Relaxed structures from a DFT study of the reaction O-Pd(acac)* + H2 → O-PdH* + Hacac (co-reactant's ligand exchange; following O-H* + Pd(acac)2 → O-Pd(acac)* + Hacac; the grafted Pd is bonded to one O and one OH of the surface) on α-cristobalite SiO2(101) with 4.9 single silanols per nm²

They can include metastable forms, forms that only their symmetry keeps from distorting, and reference structures, such as a clean host or a free molecule. Many lattices were held, and may come from another functional. Learned potentials proposed many of the starting structures, and made any amorphous part.

A slab (5 C, 24 H, 66 O, 1 Pd and 32 Si atoms), relaxed in r2SCAN+rVV10 with the first 40 atoms held:
128
Lattice="12.8567 0 0 -2.0524 12.6918 0 0 0 27.5" pbc="T T F"
H 7.08 2.814 6
H 3.353 5.987 6
H -0.375 9.16 6
H 8.755 12.333 6
H 1.73 0.184 6.474
H 10.859 3.357 6.474
H 7.132 6.53 6.474
H 3.405 9.703 6.474
O 5.86 1.102 7.332
O 2.133 4.275 7.332
O 11.262 7.448 7.332
O 7.535 10.621 7.332
Si 6.589 2.542 7.355
Si 2.862 5.715 7.355
Si -0.866 8.888 7.355
Si 8.264 12.061 7.355
Si 2.254 0.294 7.843
O 9.266 0.518 7.774
Si 11.383 3.467 7.843
O 5.539 3.691 7.774
Si 7.656 6.64 7.843
O 1.812 6.864 7.774
Si 3.929 9.813 7.843
O 10.942 10.037 7.774
O 0 2.816 7.898
O 9.129 5.989 7.898
O 5.402 9.162 7.898
O 1.675 12.335 7.898
Si 5.232 0.017 8.345
O 2.383 1.84 8.29
Si 1.505 3.19 8.345
O 11.512 5.013 8.29
Si 10.634 6.363 8.345
O 7.785 8.186 8.29
Si 6.907 9.536 8.345
O 4.058 11.358 8.29
O 7.806 2.577 8.414
O 4.078 5.75 8.414
O 0.351 8.923 8.414
O 9.48 12.096 8.414
Si 5.383 4.898 8.841
Si 10.78 11.236 8.849
Si 9.1 1.715 8.854
O 10.408 2.667 8.868
O 6.682 5.855 8.864
Si 1.65 8.064 8.851
O 2.954 9.019 8.865
O -0.777 12.197 8.868
O 5.203 0.666 9.829
O 1.55 3.805 9.839
O 10.667 7.007 9.825
O 6.95 10.197 9.813
O 8.864 1.13 10.343
O 5.225 4.324 10.34
O 1.456 7.458 10.336
O 10.598 10.627 10.335
O 5.476 8.584 11.249
Si 4.623 0.445 11.321
O 0.089 2.195 11.312
Si 0.908 3.589 11.299
O 9.322 5.33 11.306
Si 10.052 6.774 11.296
Si 6.306 9.973 11.268
O 1.809 11.717 11.373
O -0.092 4.815 11.62
O 9.015 7.964 11.638
O 5.304 11.19 11.606
O 3.621 1.653 11.739
Si 5.774 4.586 11.837
Si 2.007 7.674 11.844
Si -1.714 10.831 11.845
Si 9.426 1.306 11.851
O 10.89 0.637 11.963
O 3.476 7.019 12.017
O -0.241 10.212 12.044
O 7.22 3.919 12.075
O 9.589 2.867 12.229
O 5.915 6.155 12.192
O 2.169 9.24 12.181
O -1.619 12.414 12.191
Si 12.401 1.068 12.334
Si 4.996 7.474 12.328
O 5.854 0.521 12.368
O 2.068 3.607 12.431
Si 8.768 4.252 12.386
O 11.244 6.83 12.393
O 7.486 9.963 12.371
Si 1.3 10.587 12.44
Si 3.455 2.866 12.802
O 4.708 3.878 12.819
Si -0.308 5.949 12.757
O 0.983 6.918 12.849
Si 8.809 9.114 12.768
O 10.102 10.086 12.843
Si 5.068 12.293 12.769
O 8.436 0.541 12.885
O 12.55 1.688 13.829
O 5.247 8.035 13.838
O 8.921 4.836 13.892
H 1.918 0.325 13.953
H 4.949 8.928 14.05
O 1.537 11.076 13.95
H 9.824 4.987 14.203
O -0.658 5.235 14.183
O 8.607 8.467 14.242
O 4.746 11.549 14.183
O 3.329 2.338 14.344
H -0.25 4.378 14.352
H 7.765 8.012 14.372
H 3.796 11.464 14.365
H 2.394 0.536 14.625
H 12.584 1.045 14.564
Pd -0.161 11.628 14.847
H 4.121 2.468 14.872
H 10.738 7.423 15.395
O -0.402 9.752 15.416
H 8.263 12.318 15.419
O -1.897 12.272 15.594
C -1.47 9.339 15.976
C 10.084 11.465 16.094
H -0.522 7.431 16.167
C 11.335 7.861 16.203
C 10.272 10.114 16.333
C 8.76 12.106 16.374
H 9.433 9.574 16.753
H 10.955 0.369 16.886
H 8.111 11.46 16.961
H 10.84 7.619 17.145

A slab (5 C, 24 H, 66 O, 1 Pd and 32 Si atoms), relaxed in r2SCAN+rVV10 with the first 40 atoms held:
128
Lattice="12.8567 0 0 -2.0524 12.6918 0 0 0 27.5" pbc="T T F"
H 7.08 2.814 6
H 3.353 5.987 6
H -0.375 9.16 6
H 8.755 12.333 6
H 1.73 0.184 6.474
H 10.859 3.357 6.474
H 7.132 6.53 6.474
H 3.405 9.703 6.474
O 5.86 1.102 7.332
O 2.133 4.275 7.332
O 11.262 7.448 7.332
O 7.535 10.621 7.332
Si 6.589 2.542 7.355
Si 2.862 5.715 7.355
Si -0.866 8.888 7.355
Si 8.264 12.061 7.355
Si 2.254 0.294 7.843
O 9.266 0.518 7.774
Si 11.383 3.467 7.843
O 5.539 3.691 7.774
Si 7.656 6.64 7.843
O 1.812 6.864 7.774
Si 3.929 9.813 7.843
O 10.942 10.037 7.774
O 0 2.816 7.898
O 9.129 5.989 7.898
O 5.402 9.162 7.898
O 1.675 12.335 7.898
Si 5.232 0.017 8.345
O 2.383 1.84 8.29
Si 1.505 3.19 8.345
O 11.512 5.013 8.29
Si 10.634 6.363 8.345
O 7.785 8.186 8.29
Si 6.907 9.536 8.345
O 4.058 11.358 8.29
O 7.806 2.577 8.414
O 4.078 5.75 8.414
O 0.351 8.923 8.414
O 9.48 12.096 8.414
Si 5.378 4.894 8.849
Si 9.097 1.715 8.854
O 10.407 2.666 8.868
O 6.682 5.848 8.869
Si 1.649 8.068 8.857
O 2.96 9.012 8.866
Si 10.784 11.242 8.858
O -0.772 12.198 8.865
O 5.281 0.699 9.793
O 1.571 3.798 9.845
O 10.643 6.98 9.838
O 6.923 10.162 9.831
O 8.837 1.132 10.34
O 5.176 4.325 10.35
O 1.423 7.52 10.362
O 10.618 10.706 10.377
O 1.892 11.582 11.134
Si 4.631 0.348 11.218
O 0.027 2.126 11.15
Si 0.87 3.504 11.264
O 9.22 5.319 11.302
Si 10.012 6.735 11.302
O 5.515 8.491 11.299
Si 6.296 9.914 11.294
O 3.528 1.494 11.547
O -0.097 4.74 11.621
O 5.267 11.108 11.647
O 9.015 7.953 11.662
Si 9.358 1.306 11.862
Si 5.665 4.496 11.881
Si 1.935 7.695 11.891
Si -1.726 10.91 11.906
O 10.829 0.659 11.986
O 3.408 7.048 12.039
O 7.131 3.872 12.11
O -0.234 10.354 12.121
O 5.81 0.486 12.31
Si 12.331 1.13 12.31
O 9.507 2.867 12.252
O 5.75 6.04 12.337
O 2.075 9.236 12.342
O -1.686 12.475 12.343
O 1.989 3.383 12.448
Si 8.675 4.247 12.395
O 11.199 6.725 12.4
Si 4.935 7.435 12.389
O 7.486 9.943 12.386
Si 1.335 10.683 12.393
Si 3.381 2.615 12.686
O 4.613 3.648 12.796
Si -0.339 5.862 12.766
Si 8.819 9.114 12.782
Si 5.01 12.257 12.767
O 8.367 0.518 12.874
O 0.918 6.876 12.853
O 10.106 10.089 12.855
O 12.406 1.963 13.71
O 1.734 11.483 13.727
O 8.81 4.853 13.894
O 5.167 8.027 13.888
H 4.892 8.934 14.072
O 3.328 1.813 14.156
H -0.504 4.15 14.163
O -0.638 5.11 14.18
H 9.696 5.093 14.195
O 4.618 11.575 14.189
O 8.651 8.488 14.271
H 3.643 11.493 14.263
H 0.204 1.685 14.382
H 7.827 8.018 14.442
H 4.157 1.891 14.651
Pd 0.394 12.604 14.701
H 6.088 2.352 15.015
H 6.1 1.62 15.172
O -0.336 10.882 15.246
O 1.128 1.006 15.707
H 10.322 9.065 15.66
C -1.321 10.76 16.044
H -0.87 8.678 16.126
H 11.533 1.938 16.285
C 11.147 9.343 16.325
C 0.203 0.472 16.437
C 10.807 11.806 16.633
C 12.138 1.469 17.069
H 9.99 11.519 17.282
H 10.802 9.229 17.354
H -0.137 2.259 17.549
H 11.472 1.004 17.794

A slab (5 C, 24 H, 66 O, 1 Pd and 32 Si atoms), relaxed in r2SCAN+rVV10 with the first 40 atoms held:
128
Lattice="12.8567 0 0 -2.0524 12.6918 0 0 0 27.5" pbc="T T F"
H 7.08 2.814 6
H 3.353 5.987 6
H -0.375 9.16 6
H 8.755 12.333 6
H 1.73 0.184 6.474
H 10.859 3.357 6.474
H 7.132 6.53 6.474
H 3.405 9.703 6.474
O 5.86 1.102 7.332
O 2.133 4.275 7.332
O 11.262 7.448 7.332
O 7.535 10.621 7.332
Si 6.589 2.542 7.355
Si 2.862 5.715 7.355
Si -0.866 8.888 7.355
Si 8.264 12.061 7.355
Si 2.254 0.294 7.843
O 9.266 0.518 7.774
Si 11.383 3.467 7.843
O 5.539 3.691 7.774
Si 7.656 6.64 7.843
O 1.812 6.864 7.774
Si 3.929 9.813 7.843
O 10.942 10.037 7.774
O 0 2.816 7.898
O 9.129 5.989 7.898
O 5.402 9.162 7.898
O 1.675 12.335 7.898
Si 5.232 0.017 8.345
O 2.383 1.84 8.29
Si 1.505 3.19 8.345
O 11.512 5.013 8.29
Si 10.634 6.363 8.345
O 7.785 8.186 8.29
Si 6.907 9.536 8.345
O 4.058 11.358 8.29
O 7.806 2.577 8.414
O 4.078 5.75 8.414
O 0.351 8.923 8.414
O 9.48 12.096 8.414
Si 5.377 4.893 8.849
Si 9.097 1.716 8.855
O 10.408 2.666 8.869
O 6.682 5.846 8.869
Si 1.649 8.067 8.857
O 2.96 9.012 8.866
Si 10.783 11.241 8.858
O -0.773 12.198 8.866
O 5.261 0.702 9.797
O 1.572 3.809 9.836
O 10.655 6.972 9.843
O 6.937 10.158 9.831
O 8.844 1.136 10.343
O 5.165 4.326 10.349
O 1.427 7.52 10.362
O 10.616 10.7 10.375
O 1.921 11.554 11.132
Si 4.653 0.323 11.236
O 0.074 2.114 11.165
Si 0.888 3.51 11.259
O 9.248 5.293 11.299
Si 10.031 6.712 11.308
O 5.548 8.463 11.291
Si 6.319 9.892 11.294
O 3.541 1.442 11.629
O -0.106 4.725 11.615
O 9.03 7.923 11.677
O 5.285 11.075 11.655
Si 9.377 1.294 11.863
Si 5.672 4.481 11.876
Si 1.951 7.683 11.888
Si -1.714 10.889 11.9
O 10.856 0.662 11.967
O 3.426 7.036 12.022
O 7.14 3.851 12.064
O -0.222 10.33 12.097
O 5.849 0.456 12.304
Si 12.359 1.113 12.31
O 9.514 2.852 12.276
O 5.765 6.022 12.346
O -1.67 12.452 12.348
O 2.03 3.435 12.417
Si 8.675 4.23 12.387
O 11.211 6.698 12.417
Si 4.953 7.418 12.383
O 2.088 9.219 12.356
O 7.51 9.922 12.386
Si 1.343 10.664 12.388
Si 3.39 2.618 12.703
O 4.63 3.638 12.801
Si -0.317 5.844 12.77
Si 8.839 9.091 12.789
Si 5.041 12.229 12.774
O 8.406 0.482 12.872
O 0.939 6.857 12.85
O 10.129 10.063 12.856
O 12.432 1.934 13.721
O 1.718 11.474 13.72
O 8.764 4.853 13.883
O 5.169 8.021 13.881
H -0.532 4.115 14.134
H 4.893 8.929 14.055
O 3.251 1.832 14.173
O -0.555 5.082 14.191
H 9.626 5.151 14.193
O 4.659 11.539 14.194
O 8.666 8.475 14.283
H 3.688 11.503 14.304
H 0.21 1.63 14.396
H 7.834 8.02 14.454
Pd 0.404 12.592 14.719
H 3.059 2.401 14.931
H 2.335 4.617 15.199
H 3.078 4.695 15.23
O -0.335 10.878 15.278
H 10.273 9.137 15.735
O 1.196 1.026 15.766
H -0.925 8.68 16.149
C -1.296 10.78 16.107
C 11.126 9.376 16.381
C 0.301 0.506 16.545
H 11.729 2.076 16.491
C 10.887 11.844 16.737
C 12.301 1.519 17.239
H 10.806 9.26 17.418
H 10.091 11.57 17.418
H 0.078 2.239 17.764
H 11.61 1.056 17.94

A slab (5 C, 22 H, 66 O, 1 Pd and 32 Si atoms), relaxed in r2SCAN+rVV10 with the first 40 atoms held:
126
Lattice="12.8567 0 0 -2.0524 12.6918 0 0 0 27.5" pbc="T T F"
H 7.08 2.814 6
H 3.353 5.987 6
H -0.375 9.16 6
H 8.755 12.333 6
H 1.73 0.184 6.474
H 10.859 3.357 6.474
H 7.132 6.53 6.474
H 3.405 9.703 6.474
O 5.86 1.102 7.332
O 2.133 4.275 7.332
O 11.262 7.448 7.332
O 7.535 10.621 7.332
Si 6.589 2.542 7.355
Si 2.862 5.715 7.355
Si -0.866 8.888 7.355
Si 8.264 12.061 7.355
Si 2.254 0.294 7.843
O 9.266 0.518 7.774
Si 11.383 3.467 7.843
O 5.539 3.691 7.774
Si 7.656 6.64 7.843
O 1.812 6.864 7.774
Si 3.929 9.813 7.843
O 10.942 10.037 7.774
O 0 2.816 7.898
O 9.129 5.989 7.898
O 5.402 9.162 7.898
O 1.675 12.335 7.898
Si 5.232 0.017 8.345
O 2.383 1.84 8.29
Si 1.505 3.19 8.345
O 11.512 5.013 8.29
Si 10.634 6.363 8.345
O 7.785 8.186 8.29
Si 6.907 9.536 8.345
O 4.058 11.358 8.29
O 7.806 2.577 8.414
O 4.078 5.75 8.414
O 0.351 8.923 8.414
O 9.48 12.096 8.414
Si 9.097 1.716 8.854
O 10.408 2.666 8.868
Si 5.378 4.893 8.85
O 6.682 5.847 8.869
Si 1.649 8.067 8.857
O 2.959 9.012 8.866
Si 10.783 11.241 8.858
O -0.773 12.198 8.865
O 5.261 0.699 9.799
O 1.57 3.807 9.837
O 10.649 6.975 9.841
O 6.939 10.158 9.83
O 8.842 1.133 10.34
O 5.172 4.328 10.352
O 1.423 7.517 10.36
O 10.616 10.702 10.375
O 1.907 11.559 11.134
Si 4.647 0.325 11.236
O 0.068 2.115 11.165
Si 0.881 3.511 11.26
O 9.239 5.298 11.299
Si 10.021 6.719 11.304
O 5.534 8.47 11.283
Si 6.309 9.896 11.288
O 3.538 1.451 11.623
O -0.111 4.727 11.615
O 5.278 11.084 11.636
O 9.019 7.93 11.67
Si 9.37 1.294 11.861
Si 5.669 4.491 11.883
Si 1.943 7.682 11.887
Si -1.721 10.892 11.903
O 10.85 0.662 11.969
O 3.418 7.036 12.024
O 7.136 3.864 12.088
O -0.23 10.331 12.106
O 5.837 0.455 12.311
Si 12.352 1.115 12.311
O 9.509 2.851 12.269
O 5.759 6.034 12.348
O 2.021 3.435 12.422
Si 8.677 4.234 12.393
O 11.204 6.71 12.409
Si 4.943 7.428 12.382
O 2.081 9.219 12.35
O 7.495 9.925 12.386
Si 1.336 10.664 12.39
O -1.676 12.455 12.35
Si 3.386 2.624 12.7
O 4.62 3.649 12.802
Si -0.331 5.848 12.766
O 0.929 6.856 12.849
Si 8.826 9.095 12.785
Si 5.034 12.225 12.767
O 8.396 0.482 12.867
O 10.115 10.068 12.854
O 12.424 1.937 13.721
O 1.719 11.467 13.724
O 8.796 4.852 13.889
O 5.16 8.04 13.875
H 4.899 8.955 14.042
H -0.526 4.123 14.14
O 3.253 1.829 14.169
O -0.598 5.088 14.183
H 9.672 5.123 14.188
O 4.659 11.514 14.179
O 8.656 8.477 14.277
H 3.688 11.485 14.296
H 0.209 1.639 14.392
H 7.826 8.016 14.449
Pd 0.399 12.587 14.711
H 3.079 2.383 14.94
O -0.347 10.874 15.263
H 10.257 9.127 15.703
O 1.185 1.02 15.752
H -0.94 8.678 16.123
C -1.318 10.775 16.078
H 11.66 2.029 16.437
C 11.107 9.37 16.352
C 0.274 0.5 16.514
C 10.853 11.838 16.697
C 12.263 1.514 17.192
H 10.784 9.253 17.387
H 10.048 11.563 17.365
H 0.028 2.268 17.68
H 11.597 1.056 17.921

A slab (16 H, 64 O, 1 Pd and 32 Si atoms), relaxed in r2SCAN+rVV10 with the first 40 atoms held:
113
Lattice="12.8567 0 0 -2.0524 12.6918 0 0 0 27.5" pbc="T T F"
H 7.08 2.814 6
H 3.353 5.987 6
H -0.375 9.16 6
H 8.755 12.333 6
H 1.73 0.184 6.474
H 10.859 3.357 6.474
H 7.132 6.53 6.474
H 3.405 9.703 6.474
O 5.86 1.102 7.332
O 2.133 4.275 7.332
O 11.262 7.448 7.332
O 7.535 10.621 7.332
Si 6.589 2.542 7.355
Si 2.862 5.715 7.355
Si -0.866 8.888 7.355
Si 8.264 12.061 7.355
Si 2.254 0.294 7.843
O 9.266 0.518 7.774
Si 11.383 3.467 7.843
O 5.539 3.691 7.774
Si 7.656 6.64 7.843
O 1.812 6.864 7.774
Si 3.929 9.813 7.843
O 10.942 10.037 7.774
O 0 2.816 7.898
O 9.129 5.989 7.898
O 5.402 9.162 7.898
O 1.675 12.335 7.898
Si 5.232 0.017 8.345
O 2.383 1.84 8.29
Si 1.505 3.19 8.345
O 11.512 5.013 8.29
Si 10.634 6.363 8.345
O 7.785 8.186 8.29
Si 6.907 9.536 8.345
O 4.058 11.358 8.29
O 7.806 2.577 8.414
O 4.078 5.75 8.414
O 0.351 8.923 8.414
O 9.48 12.096 8.414
Si 5.381 4.897 8.843
Si 9.103 1.715 8.855
O 10.409 2.668 8.868
O 6.683 5.849 8.868
Si 1.647 8.062 8.852
O 2.952 9.018 8.866
Si 10.783 11.237 8.856
O -0.776 12.202 8.865
O 5.172 0.694 9.824
O 1.552 3.828 9.823
O 10.661 7.002 9.826
O 6.964 10.174 9.822
O 8.883 1.125 10.345
O 5.205 4.315 10.343
O 1.442 7.444 10.329
O 10.625 10.661 10.355
O 5.533 8.504 11.243
Si 4.68 0.357 11.32
O 0.195 2.11 11.264
Si 0.919 3.552 11.272
O 9.369 5.278 11.302
Si 10.074 6.737 11.305
Si 6.347 9.904 11.284
O 1.886 11.623 11.324
O -0.123 4.715 11.646
O 5.328 11.102 11.636
O 9.025 7.898 11.686
Si 5.798 4.539 11.832
Si 2.014 7.602 11.837
O 10.947 0.63 11.932
Si 9.467 1.273 11.85
O 3.621 1.469 11.932
O 3.494 6.955 11.949
Si -1.678 10.811 11.875
O 7.246 3.869 12.009
O -0.201 10.195 12.04
O 5.912 6.089 12.244
O 2.168 9.151 12.236
O 5.938 0.47 12.318
Si 12.458 1.039 12.323
O 9.609 2.829 12.259
Si 4.998 7.421 12.324
O -1.58 12.376 12.303
O 2.127 3.601 12.357
Si 8.783 4.214 12.378
O 11.284 6.79 12.377
O 7.522 9.901 12.388
Si 1.342 10.533 12.439
Si 3.462 2.841 12.796
O 4.761 3.769 12.823
Si -0.304 5.875 12.771
O 1.021 6.799 12.833
Si 8.849 9.065 12.809
O 10.14 10.035 12.835
Si 5.128 12.231 12.781
O 8.502 0.469 12.874
O -0.283 1.794 13.769
O 5.177 7.991 13.834
O 8.852 4.815 13.879
O 1.637 11.061 13.915
H 4.874 8.882 14.043
Pd 3.346 0.292 14.199
H 9.717 5.054 14.233
O -0.658 5.178 14.198
O 4.778 11.535 14.204
H -0.362 4.268 14.318
O 8.693 8.466 14.299
O 3.215 2.383 14.386
H 3.825 11.43 14.367
H 7.87 8.009 14.501
H 12.515 1.249 14.558
H 3.865 2.712 15.019
H 1.096 12.63 15.641

A slab (16 H, 64 O, 1 Pd and 32 Si atoms), relaxed in r2SCAN+rVV10 with the first 40 atoms held:
113
Lattice="12.8567 0 0 -2.0524 12.6918 0 0 0 27.5" pbc="T T F"
H 7.08 2.814 6
H 3.353 5.987 6
H -0.375 9.16 6
H 8.755 12.333 6
H 1.73 0.184 6.474
H 10.859 3.357 6.474
H 7.132 6.53 6.474
H 3.405 9.703 6.474
O 5.86 1.102 7.332
O 2.133 4.275 7.332
O 11.262 7.448 7.332
O 7.535 10.621 7.332
Si 6.589 2.542 7.355
Si 2.862 5.715 7.355
Si -0.866 8.888 7.355
Si 8.264 12.061 7.355
Si 2.254 0.294 7.843
O 9.266 0.518 7.774
Si 11.383 3.467 7.843
O 5.539 3.691 7.774
Si 7.656 6.64 7.843
O 1.812 6.864 7.774
Si 3.929 9.813 7.843
O 10.942 10.037 7.774
O 0 2.816 7.898
O 9.129 5.989 7.898
O 5.402 9.162 7.898
O 1.675 12.335 7.898
Si 5.232 0.017 8.345
O 2.383 1.84 8.29
Si 1.505 3.19 8.345
O 11.512 5.013 8.29
Si 10.634 6.363 8.345
O 7.785 8.186 8.29
Si 6.907 9.536 8.345
O 4.058 11.358 8.29
O 7.806 2.577 8.414
O 4.078 5.75 8.414
O 0.351 8.923 8.414
O 9.48 12.096 8.414
Si 5.379 4.897 8.845
Si 10.778 11.227 8.84
Si 9.107 1.716 8.863
O 10.409 2.674 8.865
O 6.683 5.847 8.868
Si 1.651 8.074 8.856
O 2.96 9.018 8.862
O -0.784 12.196 8.865
O 5.267 0.685 9.807
O 10.647 7.001 9.831
O 6.929 10.197 9.815
O 1.508 3.788 9.853
O 5.159 4.345 10.347
O 10.583 10.508 10.27
O 8.954 1.15 10.377
O 1.461 7.564 10.379
Si 4.576 0.474 11.244
O 1.72 11.774 11.247
Si 0.846 3.663 11.314
O 9.201 5.404 11.313
Si 9.987 6.819 11.291
O 5.438 8.623 11.282
Si 6.269 10.014 11.27
O -0.082 2.34 11.411
O 3.585 1.731 11.518
O -0.066 4.955 11.612
O 8.989 8.043 11.621
O 5.276 11.251 11.576
Si 11.094 10.838 11.767
O -1.73 12.457 11.835
Si 9.373 1.391 11.929
Si 5.668 4.6 11.86
Si 1.961 7.849 11.898
O -0.288 10.268 12.04
O 7.117 3.939 12.079
O 3.405 7.157 12.122
O 5.787 6.164 12.23
O 10.831 0.779 12.279
Si 12.407 1.068 12.327
O 9.493 2.965 12.262
O 2.117 9.403 12.289
O 5.739 0.537 12.367
Si 8.646 4.334 12.399
O 11.156 6.827 12.415
Si 4.952 7.537 12.384
O 7.436 10.013 12.386
Si 1.218 10.763 12.444
O 1.996 3.581 12.457
Si 3.389 2.81 12.699
O 4.612 3.847 12.835
Si -0.321 6.064 12.763
Si 8.775 9.181 12.769
O 10.049 10.179 12.807
Si 4.983 12.334 12.75
O 8.31 0.631 12.883
O 0.894 7.115 12.877
O 0.136 1.299 13.874
O 8.721 4.938 13.9
O 5.271 8.093 13.881
O 1.431 11.448 13.878
O 3.24 2.013 14.139
H 5.01 8.998 14.097
O 4.652 11.562 14.144
Pd 1.97 0.084 14.177
O -0.502 5.267 14.178
H 9.55 5.322 14.203
O 8.625 8.528 14.24
H 0.023 2.158 14.298
H 3.698 11.513 14.329
H 7.764 8.143 14.443
H -0.942 11.568 14.382
H 4.07 1.822 14.592
H -0.156 5.7 14.963

A slab (16 H, 64 O, 1 Pd and 32 Si atoms), relaxed in r2SCAN+rVV10 with the first 40 atoms held:
113
Lattice="12.8567 0 0 -2.0524 12.6918 0 0 0 27.5" pbc="T T F"
H 7.08 2.814 6
H 3.353 5.987 6
H -0.375 9.16 6
H 8.755 12.333 6
H 1.73 0.184 6.474
H 10.859 3.357 6.474
H 7.132 6.53 6.474
H 3.405 9.703 6.474
O 5.86 1.102 7.332
O 2.133 4.275 7.332
O 11.262 7.448 7.332
O 7.535 10.621 7.332
Si 6.589 2.542 7.355
Si 2.862 5.715 7.355
Si -0.866 8.888 7.355
Si 8.264 12.061 7.355
Si 2.254 0.294 7.843
O 9.266 0.518 7.774
Si 11.383 3.467 7.843
O 5.539 3.691 7.774
Si 7.656 6.64 7.843
O 1.812 6.864 7.774
Si 3.929 9.813 7.843
O 10.942 10.037 7.774
O 0 2.816 7.898
O 9.129 5.989 7.898
O 5.402 9.162 7.898
O 1.675 12.335 7.898
Si 5.232 0.017 8.345
O 2.383 1.84 8.29
Si 1.505 3.19 8.345
O 11.512 5.013 8.29
Si 10.634 6.363 8.345
O 7.785 8.186 8.29
Si 6.907 9.536 8.345
O 4.058 11.358 8.29
O 7.806 2.577 8.414
O 4.078 5.75 8.414
O 0.351 8.923 8.414
O 9.48 12.096 8.414
Si 5.383 4.901 8.838
Si 1.647 8.058 8.848
Si 9.102 1.717 8.854
O 10.41 2.668 8.869
O 6.683 5.854 8.866
O 2.948 9.019 8.864
Si 10.785 11.237 8.861
O -0.778 12.206 8.862
O 5.239 0.651 9.84
O 1.525 3.801 9.843
O 10.628 7.013 9.823
O 6.938 10.201 9.811
O 8.859 1.141 10.344
O 5.211 4.337 10.34
O 1.445 7.385 10.3
O 10.656 10.673 10.37
O 5.376 8.656 11.247
Si 4.543 0.453 11.278
O 0.002 2.223 11.3
Si 0.827 3.613 11.281
O 9.231 5.387 11.324
Si 9.986 6.822 11.292
Si 6.247 10.021 11.251
O 1.654 11.768 11.295
O 5.258 11.273 11.527
O 3.625 1.76 11.61
O -0.154 4.85 11.59
O 8.967 8.03 11.621
Si 5.725 4.657 11.84
Si 1.95 7.666 11.813
Si 9.343 1.353 11.875
Si -1.751 10.902 11.918
O 2.068 9.25 12.019
O 10.802 0.686 12.071
O 7.143 3.962 12.136
O 3.425 7.047 12.057
O 9.504 2.918 12.226
O 5.87 6.226 12.16
Si 4.94 7.537 12.335
O -0.293 10.307 12.252
O -1.693 12.483 12.275
Si 12.327 1.129 12.369
O 1.982 3.615 12.431
Si 8.699 4.309 12.415
O 11.183 6.866 12.38
O 7.399 9.994 12.38
Si 1.295 10.614 12.422
O 5.661 0.438 12.471
Si 3.406 2.928 12.701
Si -0.378 5.976 12.743
O 4.604 3.991 12.806
O 0.92 6.939 12.829
Si 8.741 9.162 12.774
O 10.011 10.157 12.841
Si 4.988 12.283 12.766
O 8.279 0.627 12.867
O 12.493 1.867 13.818
O 5.212 8.085 13.841
O 8.855 4.88 13.92
O 1.871 10.99 13.875
H 5.02 9.008 14.048
O 4.741 11.448 14.135
Pd 3.701 0.224 14.187
O 3.389 2.291 14.249
H 9.737 5.136 14.22
O -0.728 5.247 14.155
O 8.571 8.515 14.243
H -0.383 4.356 14.286
H 3.797 11.205 14.25
H 7.737 8.069 14.424
H 12.356 1.334 14.605
H 3.963 2.756 14.869
H 0.411 12.661 14.99

A free molecule (5 C, 8 H and 2 O atoms), relaxed in r2SCAN+rVV10:
15
pbc="F F F"
C 2.054 -0.58 1.442
C 1.252 0.056 0.343
O 1.824 0.801 -0.487
C -0.151 -0.207 0.266
C -0.893 0.35 -0.748
C -2.348 0.121 -0.94
O -0.339 1.135 -1.647
H 3.109 -0.346 1.318
H 1.711 -0.21 2.414
H 1.909 -1.663 1.445
H -0.627 -0.854 0.99
H -2.876 1.079 -0.935
H -2.758 -0.525 -0.167
H -2.519 -0.329 -1.921
H 0.653 1.174 -1.373
